Simulation summary

[TASK] a regular As-As bond with added S near the interface of Al2O3 on As-terminated In0.5Ga0.5As(001), 1.2 Å into the In0.5Ga0.5As from interface 1, the upper As-terminated (001) face of In0.5Ga0.5As against Al2O3 (remark: one site in one model; one charge is only metastable; the passivant doesn't stay bonded at the defect; includes a wider rearrangement of the stack; the same calculation in HSE06 missed its lab check): thermodynamic charge transition level ε(+2/+1) referenced to the In₀.₅Ga₀.₅As valence band maximum = -0.30 eV, thermodynamic charge transition level ε(0/-1) referenced to the In₀.₅Ga₀.₅As valence band maximum = 1.05 eV